DFT results

At the RPBE level, Sc diffusion in bulk fcc Rh (remark: the same calculation in r2SCAN missed its lab check) shows a ΔE_sub of Sc relative to the most stable Sc state there of 0.00 eV and an energy difference between the substitutional Sc–vacancy pair on Rh sites and the most stable state of Sc there of 1.58 eV.